With r2SCAN, we obtain for a Ga atom (bonded to 4 O; 4.00 Å from the defect) at an O vacancy holding one H (charge +1; as H on metal; the missing O was bonded to 2 In and 2 Ga; nearest metals Ga at 1.9 Å, Ga at 2.2 Å, In at 2.4 Å, In at 2.4 Å and Zn at 3.5 Å) in amorphous mixed oxide of indium, gallium and zinc in the atomic proportions 2:3:1 (remark: not checked against measurements; a learned potential made the glass; without the cell's charged background, about 0.2 eV higher per unit of positive charge; with the core hole its sign may differ) an initial-state Ga 1s core-level binding energy shift relative to the Ga average in the defect-free film of 0.37 eV and a Ga 1s binding energy shift without final-state effects, relative to the same atom in the absence of the defect of 0.02 eV.
With HSE06 on r²SCAN geometries, we obtain for a Ga atom (bonded to 4 O; 3.59 Å from the defect) at two interstitial H from a split H2 (charge 0; as one H on metal and a hydroxyl; the metals nearest to either H are In at 1.9 Å, In at 2.4 Å, Ga at 2.4 Å, In at 2.5 Å and In at 2.9 Å) in amorphous In-Ga oxide (In:Ga = 3:1) (remark: such values missed their lab check; a learned potential made the glass; the sign means little, as η is near 1) a ⁷¹Ga quadrupolar coupling constant C_Q of 21.3 MHz.
Calculations on MoSe2 (2H polytype, P63/mmc) containing 5.0×10²⁰ Cl atoms per cm³ on 1.56% of its Se lattice sites (bulk layered crystal, periodic neutral dopants, undoped r2SCAN+rVV10 lattice, site symmetry 3m, no SOC) with r²SCAN on r²SCAN+rVV10 geometries (remark: the same calculation in HSE06 missed its lab check; another form is close in energy, and other methods may prefer it; the sampled k-points may miss some valleys) yield an optical effective mass of the undoped host with the same number of electrons added in a jellium background of 0.666 m_e and an unscreened plasma energy ħω_p of the undoped host at the same electron density in jellium of 1.02 eV.
With HSE06, we obtain for a near-interface V_Al in a pseudomorphic Al0.5Ga0.5N/GaN(0001) heterostructure (d = 4.1 Å from interface 1 into Al0.5Ga0.5N, the Ga face (0001) of GaN against Al0.5Ga0.5N, 4-fold N coordination) (remark: one site in one model; this method missed its lab check) an effective correlation energy U_eff at charge state -1 of 0.42 eV and an effective correlation energy U_eff at charge state -2 of 0.27 eV.
With r²SCAN+rVV10, we obtain for a gain peak (mostly the antisymmetric C-H stretch of CH3 bonded to N; the higher in wavenumber of 2 such) in the infrared difference spectrum (after less before, reacting groups only, field normal to the surface, 20 cm-1 line width) of the step Zr-O-H* + Hf(NMe2)4 → Zr-O-Hf(NMe2)3* + HNMe2 (earlier: ZrCl4 binds at O-H and loses Cl as HCl, then H2O replaces the grafted group's Cl with OH, releasing HCl (three times)) on α-cristobalite SiO2(101) with 4.9 single silanols per nm² (1.6 nm² cell) (remark: not checked against measurements; the product may have lower forms) an increase in IIR per cell, reported as one line of the same peak amplitude of 17 km/mol.
Calculations on palladium (111) surface, bare before adsorption, with 15.3 × 10¹⁴ Cl atoms/cm² adsorbed (surface area of 0.79 nm² per cell) with r²SCAN+rVV10 (remark: a rebuilt layer, which a real surface needn't reach; its electronic state is in doubt; r2SCAN+rVV10's magnetism here may be an artefact; this method missed its lab check on level shifts) yield a surface work function of 6.07 eV and a work function shift with respect to the unmodified surface of 0.81 eV.
Calculations on CoCl2(ads) → CoCl(ads) + Cl(ads) over Cl-precovered (6.6 per nm²) Al/Co-terminated CoAl(110) (in-plane cell area 0.91 nm²) with rev-vdW-DF2 (remark: this method puts whole depositions too far uphill) yield a ΔE_rxn (species adsorbed separately) of 0.22 eV.
With HSE06 (partly with r²SCAN force constants) + T-matrix, we obtain for a nitrogen substitutional on oxygen in rhombohedral GaInZnO4 (space group R3m) (neutral defect on the Ga3Zn1-coordinated oxygen site of the ordered structure, 1 unpaired spin) (remark: not checked against measurements; leaves out scattering by the defect's spin or reorientation; the real, disordered material conducts heat much less well) a lowest resonant phonon-scattering frequency, sharp or broad, from the scattering phase shifts of 3.1 THz.